When a vacancy on the Ti sublattice in rutile titanium(IV) oxide (charge -1, spin 1/2, about C1 symmetry, nucleus: O with 3 Ti at 1.89 to 2.03 Å, 2.46 Å from the atom with the most spin) is calculated with HSE06 hybrid DFT (remark: this charge is never the stable one; the state is in doubt; the sign means little, as η is near 1), the nuclear quadrupole coupling constant of ¹⁷O is -1.74 MHz and the asymmetry parameter of the electric-field-gradient (EFG) tensor is 0.93.